In2O3 in the amorphous phase, O atom (bonded to 4 In at 2.13 to 2.46 Å), defect-free, quenched sample 7 | HSE06 on r²SCAN geometries (remark: such values missed their lab check; a learned potential made the glass; the sign means little, as η is near 1) | ¹⁷O QCC (C_Q) -2.30 MHz